Q: What does r2SCAN+rVV10//rev-vdW-DF2 give for IrF$_6$ adsorbed on Si-precovered Ir(111) with 7.8 Si atoms per nm² (simulation cell of 1.03 nm² in the surface plane) (remark: the same calculation in rev-vdW-DF2 missed its lab check on clean surfaces; the surface itself rearranges; an adsorbed state may be short-lived; it may split as it lands)?
A: The adsorption energy (negative if bound) is -5.13 eV.

Q: What does rev-vdW-DF2//r2SCAN+rVV10 give for Sn(NMe2)4 adsorbed on bare monoclinic ZrO2(-111) (associative (non-dissociative) adsorption at 0.75 nm⁻²) (remark: not checked against measurements)?
A: The adsorption energy (negative if bound) is -2.68 eV.

Task: estimate the HSE06-D3//r2SCAN+rVV10 result for SiH3(NMe2) adsorbed on fluorinated bixbyite Y2O3(111), with 3.1 bridging F per nm² (coverage 0.52 per nm², intact) (remark: not checked against measurements).
Answer: adsorption energy (negative if bound) -1.66 eV

Task: estimate the HSE06-D3//r2SCAN+rVV10 result for InCp adsorbed on hydroxylated wurtzite ZnO(0001), with 5.6 bridging OH per nm² (associative (non-dissociative) adsorption at 0.92 nm⁻²) (remark: not checked against measurements; partly dissociated, with a bond stretched by over 18%; the slab has an unscreened polarization field; a bond of the surface opens).
Answer: adsorption energy (negative if bound) -1.51 eV

Q: What does RPA@PBEsol//r2SCAN+rVV10 give for TiCl4 adsorbed on Si0.5Ge0.5(100)-(2×1), with one H on each dimer atom (coverage 0.82 per nm², intact) (remark: not checked against measurements; one random arrangement of the alloy)?
A: The adsorption energy (negative if bound) is -0.34 eV.

Task: estimate the RPBE-D3//r2SCAN+rVV10 result for Hf(NEtMe)4 adsorbed on β-Si3N4(0001) with 6.0 NH2 and 6.0 NH per nm² (coverage 0.67 per nm², intact) (remark: not checked against measurements).
Answer: adsorption energy (negative if bound) -0.94 eV

Q: What does ωB97M-V//r2SCAN+rVV10 give for SiF$_4$ adsorbed on a bare amorphous InGaZnO$_4$ slab (associative (non-dissociative) adsorption at 0.86 nm⁻²) (remark: not checked against measurements; one small patch, and a learned potential made the glass)?
A: The adsorption energy (negative if bound) is -2.04 eV.

Task: estimate the r2SCAN+rVV10 result for C$_2$H$_2$ on Ru(0001) with one hcp-hollow O per four surface Ru atoms in a (2×2) arrangement (associative (non-dissociative) adsorption at 0.99 nm⁻²) (remark: not checked against measurements).
Answer: adsorption energy (negative if bound) -2.81 eV

Q: What does RPBE//rev-vdW-DF2 give for SiH$_2$F$_2$ adsorbed on the Si-terminated (112) surface of tetragonal MoSi$_2$ (remark: the same calculation in rev-vdW-DF2 missed its lab check)?
A: The adsorption energy (negative if bound) is 0.09 eV and the formation energy (against HF(g), SiH4(g) and H2(g)) is -2.13 eV.

Q: What does r2SCAN+rVV10//rev-vdW-DF2 give for SiI$_4$ adsorbate on Ru/Si-terminated RuSi(110) in the CsCl structure (remark: the same calculation in rev-vdW-DF2 missed its lab check; a pose with a barely broken bond is lower; some starts fell apart, so it may be short-lived)?
A: The adsorption energy (negative if bound) is -1.40 eV and the formation energy (against HI(g), SiH4(g) and H2(g)) is -4.15 eV.

Q: What does RPBE//rev-vdW-DF2 give for CH3CHNC(CH3)NC(CH2)CH3 adsorbed on Ni-terminated δ-Ni2Si(100) (axes b < a < c) (remark: the same calculation in rev-vdW-DF2 missed its lab check)?
A: The adsorption energy (negative if bound) is -0.99 eV and the formation energy (against CH4(g), NH3(g) and H2(g)) is 8.90 eV.

Task: estimate the RPBE-D3//r2SCAN+rVV10 result for Br$_2$ on OH/H-terminated Si(100)-(2×1), one of each per dimer, with the OH groups all on one side of the dimer row (associative (non-dissociative) adsorption at 0.85 nm⁻²) (remark: not checked against measurements; at best metastable, as a reacted form is lower in r2SCAN+rVV10).
Answer: adsorption energy (negative if bound) -0.44 eV

Q: What does optB88-vdW//rev-vdW-DF2 give for NiF$_2$ adsorbed on the (010) surface of NiSi with mixed Ni/Si termination (lattice parameters b < a < c) (remark: the same calculation in rev-vdW-DF2 missed its lab check; some starts fell apart, so it may be short-lived)?
A: The adsorption energy (negative if bound) is -3.29 eV and the formation energy (against Ni(s), HF(g) and H2(g)) is -0.92 eV.

Q: What does RPBE-D3//r2SCAN+rVV10 give for HfCl$_4$ adsorbed on fluorinated anatase TiO$_2$(101), with 5.2 terminal F and 5.2 bridging F per nm² (associative (non-dissociative) adsorption at 0.86 nm⁻²) (remark: not checked against measurements)?
A: The adsorption energy (negative if bound) is -0.36 eV.

Q: What does rev-vdW-DF2//r2SCAN+rVV10 give for Hf(NEtMe)4 adsorbed on amorphous SiO2 with 2.1 OSiMe3 and 2.1 OH per nm² (associative (non-dissociative) adsorption at 0.69 nm⁻²) (remark: not checked against measurements; one small patch, and a learned potential made the glass; the surface is metastable, as it has a lower form)?
A: The adsorption energy (negative if bound) is -0.82 eV.

Task: estimate the HSE06-D3//r2SCAN+rVV10 result for CF$_3$COOH/hydroxylated m-HfO$_2$($\bar{1}$11), OH density 2.3 nm⁻² terminal and 2.3 nm⁻² bridging (associative (non-dissociative) adsorption at 0.76 nm⁻²) (remark: not checked against measurements; at best metastable, as a reacted form is lower in r2SCAN+rVV10; a bond of the surface opens).
Answer: adsorption energy (negative if bound) -1.83 eV

Task: estimate the rev-vdW-DF2 result for HCOOH adsorbed on clean cubic TaN(100) (distorted) (associative (non-dissociative) adsorption at 0.65 nm⁻²) (remark: the same calculation in r2SCAN+rVV10 missed its lab check; the thin slab distorts; the surface is metastable, as it has a lower form; at best metastable, as a reacted form is lower in r2SCAN+rVV10).
Answer: adsorption energy (negative if bound) -1.61 eV

Task: estimate the rev-vdW-DF2 result for AlCl3 adsorbed on bare Cu(100) (coverage 0.99 per nm², intact) (remark: the same calculation in r2SCAN+rVV10 missed its lab check; counts from the monomer, though the vapour can be largely dimers).
Answer: adsorption energy (negative if bound) -1.52 eV

Task: estimate the rev-vdW-DF2 result for CpH adsorbed on Al-terminated Al3Ta(110) (remark: this method missed its lab check).
Answer: adsorption energy (negative if bound) -0.91 eV and formation energy (against CH4(g) and H2(g)) 5.09 eV

Task: estimate the r2SCAN+rVV10//rev-vdW-DF2 result for Al(CH$_3$)$_3$ on Al/Rh-terminated RhAl(110) (remark: the same calculation in rev-vdW-DF2 missed its lab check).
Answer: adsorption energy (negative if bound) -1.67 eV and formation energy (against Al(s), CH4(g) and H2(g)) 0.51 eV

Q: What does rev-vdW-DF2//r2SCAN+rVV10 give for atomic H adsorbed on bare 4H-SiC(11-20) (coverage of 0.93 × 10¹⁴ cm⁻²) (remark: the same calculation in r2SCAN+rVV10 missed its lab check)?
A: The adsorption energy (negative if bound) is -3.28 eV and the adsorption energy (against half a free H2 molecule) is -0.85 eV.

Q: What does rev-vdW-DF2 give for atomic F adsorbed on Si/Ti-terminated C54-TiSi2(131) (axes a < b < c) (remark: this method missed its lab check)?
A: The adsorption energy (negative if bound) is -5.89 eV and the formation energy (against HF(g) and H2(g)) is -2.00 eV.

Q: What does HSE06-D3//r2SCAN+rVV10 give for SiI$_4$ on hydroxylated α-Al$_2$O$_3$(0001) with 15.3 bridging OH per nm² (associative (non-dissociative) adsorption at 0.73 nm⁻²) (remark: not checked against measurements)?
A: The adsorption energy (negative if bound) is -0.90 eV.

Q: What does RPBE-D3//r2SCAN+rVV10 give for SiF4 adsorbed on bare rutile SnO2(110) (coverage 0.78 per nm², intact) (remark: not checked against measurements; depends on the slab's thickness; at best metastable, as a reacted form is lower in r2SCAN+rVV10)?
A: The adsorption energy (negative if bound) is -0.32 eV.

Q: What does HSE06-D3//r2SCAN+rVV10 give for ClF3 adsorbed on a free monolayer of MoS2 (coverage 0.72 per nm², intact) (remark: not checked against measurements)?
A: The adsorption energy (negative if bound) is -0.32 eV.

Task: estimate the r2SCAN+rVV10//rev-vdW-DF2 result for CHCCHCO(ads) on Co(0001) (remark: the same calculation in rev-vdW-DF2 missed its lab check).
Answer: adsorption energy (negative if bound) -4.01 eV and formation energy (against CH4(g), H2O(g) and H2(g)) 5.48 eV

Task: estimate the r2SCAN+rVV10//rev-vdW-DF2 result for CH$_3$NCH$_2$ on N/Ti-terminated TiN(100) (remark: the same calculation in rev-vdW-DF2 missed its lab check).
Answer: adsorption energy (negative if bound) -1.16 eV and formation energy (against CH4(g), NH3(g) and H2(g)) 2.33 eV

Q: What does rev-vdW-DF2 give for MeCHO adsorbed on bare RuO2(110) (associative (non-dissociative) adsorption at 0.85 nm⁻²) (remark: the same calculation in r2SCAN+rVV10 missed its lab check)?
A: The adsorption energy (negative if bound) is -1.55 eV.

Task: estimate the ωB97M-V//r2SCAN+rVV10 result for adsorbed O$_2$ on clean GaN(10$\bar{1}$0) (associative (non-dissociative) adsorption at 1.01 nm⁻²) (remark: not checked against measurements).
Answer: adsorption energy (negative if bound) -0.84 eV

Task: estimate the RPBE//rev-vdW-DF2 result for SiH$_4$(ads) on Mo(110) (remark: the same calculation in rev-vdW-DF2 missed its lab check; some starts fell apart, so it may be short-lived).
Answer: adsorption energy (negative if bound) -1.83 eV

Task: estimate the r2SCAN+rVV10//rev-vdW-DF2 result for AlClI2 adsorbed on Al/Ni-terminated NiAl(110) (remark: the same calculation in rev-vdW-DF2 missed its lab check; a pose with a barely broken bond is lower; some starts fell apart, so it may be short-lived).
Answer: adsorption energy (negative if bound) -2.09 eV and formation energy (against Al(s), HCl(g), HI(g) and H2(g)) -5.01 eV

Task: estimate the rev-vdW-DF2//r2SCAN+rVV10 result for InMe3 adsorbed on a free monolayer of h-BN (associative (non-dissociative) adsorption at 0.74 nm⁻²) (remark: not checked against measurements).
Answer: adsorption energy (negative if bound) -0.52 eV